Calculated properties

Calculations on a CuInP2S6-type monolayer of CuGaP2S6 in its polar form (the polar form is taken with its dipole pointing up, doped by two symmetric gates, carriers at 300 K, atoms held fixed, steps are vacuum above minus below, each extrapolated to the plane midway between the outermost atoms) with PBEsol (remark: not checked against measurements) yield a Δφ (10×10¹³ holes/cm²) of 463.3 mV, a Δφ (3×10¹³ holes/cm²) of 451.5 mV, a Δφ (1×10¹³ holes/cm²) of 444.9 mV, a potential jump at n = p = 0 of 439.4 mV, a step in electrostatic potential with 1×10¹³ excess electrons per cm² of 429.4 mV and a step in electrostatic potential with 3×10¹³ excess electrons per cm² of 410.1 mV.